When Bi3 Cr4 La1 O12 (space group Pm) is calculated with r2SCAN+U, the shortest Cr–O bond length is 1.98 angstrom, the shortest Bi–O bond length is 2.31 angstrom and the shortest La–O bond length is 2.41 angstrom.